Simulation summary

Zn$_2$HgMgTe$_4$ (space group R3m) by HSE06 → E$_{form}$ -0.6 eV/atom